BaMg6Ag3Au intermetallic [P-6m2, #187]
functional: r2SCAN
volumetric mass density: 5.417 g/cm3
mean distance to the closest neighbouring atom: 2.877 angstrom
a-axis length: 7.956 angstrom
unit-cell edge length c: 4.494 angstrom
average distance between Ag and its 8 nearest neighbours: 2.901 angstrom
average distance between Au and its 8 nearest neighbours: 2.799 angstrom

lanthanum zinc silicide (LaZnSi) [I-4m2, #119], (100)-oriented surface, 4.2 Å thick
functional: r2SCAN
remark: doubtful: the gap is so narrow that the bands may be crossed or inverted
calculated bandgap energy: 0.10 eV